DFT results

| compound | system | functional | effective coordination number (ECN) of Cd | mean bond length at Cd sites [Å] | effective coordination number (ECN) of Zr | mean bond length at Zr sites [Å] | effective coordination number (ECN) of O | mean bond length at O sites [Å] |
|---|---|---|---|---|---|---|---|---|
| cadmium-doped ZrO2, monoclinic P21/c polymorph, 3.12% cation-site substitution, 1.56% of O sites vacant as compensation | zero stress, one Zr31CdO63 special quasirandom structure (SQS) | r2SCAN+rVV10 | 5.7 | 2.256 | 6.6 | 2.139 | 3.4 | 2.142 |